| formula | symmetry | theory | lightness (L*) | CIELAB a* | yellowness (b*) | chroma (C*ab) |
|---|---|---|---|---|---|---|
| V2AlB6 | P6/mmm | DFT-r2SCAN | 78 | 2 | 1 | 2 |